According to r2SCAN+rVV10//rev-vdW-DF2, the formation of one Al adatom and one surface-bound acac ligand from Al(acac) adsorbed on Mo(321) (acac: acetylacetonate) (remark: this method puts whole depositions too far uphill) has a reaction energy (each species adsorbed separately) of -0.16 eV.
At the RPBE//rev-vdW-DF2 level, the reaction cyclo[C(CH2CH3)CH(O)CHCHCHCH]* → PhEt* + O* on Ru(10-11) (PhEt: ethylbenzene) (remark: not checked against measurements) shows a reaction energy (each species adsorbed separately) of -1.23 eV.